Calculated properties

GGA-PBEsol run on NaKSeO4 in I-4 finished: bulk modulus = 24 GPa
PET-OMat-S (machine-learned potential) run on TiCuAl2 in P4/mmm finished: bulk modulus = 114 GPa
GGA-PBEsol run on ordered In0.5Al0.25Ga0.25S in P1 finished: bulk modulus = 23 GPa
HISS run on ordered RbSi0.5Ge0.5H3 in Pm finished: bulk modulus = 11 GPa
HSE06 hybrid DFT run on V3Ta5 in P4/mmm finished: bulk modulus = 200 GPa
PET-OMat-S (machine-learned potential) run on InGa4Al3Sb8 in R3m finished: bulk modulus = 44 GPa
GGA-PBEsol run on SrIrRhB2 in I-4m2 finished: bulk modulus = 103 GPa
PET-OMat-S (machine-learned potential) run on Ba2Ca2BiTe2Br in I4/mmm finished: bulk modulus = 26 GPa
PET-OMat-S (machine-learned potential) run on Cs2AsBr5 in I4mm finished: bulk modulus = 7 GPa
GGA-PBEsol run on BAl4Sb5 in I-4 finished: bulk modulus = 61 GPa
MACE-MPA-0 (machine-learned potential) run on ScPt2Ga in I-4m2 finished: bulk modulus = 160 GPa
HSE06 hybrid DFT run on Sr3Hg2Mg2P4 in P-3m1 finished: bulk modulus = 52 GPa
HSE06 hybrid DFT run on LaMnGa in P4/nmm (remark: not the ground state; doubtful) finished: bulk modulus = 55 GPa
r2SCAN meta-GGA run on RhCoAl2 in Fm-3m finished: bulk modulus = 205 GPa
GGA-PBEsol run on Ba2ScTaO6 in P4/mmm finished: bulk modulus = 159 GPa
GGA-PBEsol run on BaSr2CaPt in P4/mmm finished: bulk modulus = 25 GPa
SevenNet-0 (machine-learned potential) run on Rb3CO3F in P6_3/m finished: bulk modulus = 20 GPa
PET-OMat-S (machine-learned potential) run on HgGa2SeTe3 in P1 finished: bulk modulus = 27 GPa
PET-MAD-S 1.6 (machine-learned potential) run on ScTiZr6Cu4 in I4mm finished: bulk modulus = 93 GPa
GGA-PBEsol run on NiMoF6 in R-3 finished: bulk modulus = 32 GPa
PET-OMAD-S (machine-learned potential) run on cadmium cyanamide (CdCN2) in R-3m finished: bulk modulus = 92 GPa
GGA-PBEsol run on LaAu2AgAl2 in P-3m1 finished: bulk modulus = 100 GPa
GGA-PBEsol run on LaPdCuGa in R3m finished: bulk modulus = 83 GPa
SevenNet-0 (machine-learned potential) run on Ta5WCN5 in P3m1 finished: bulk modulus = 300 GPa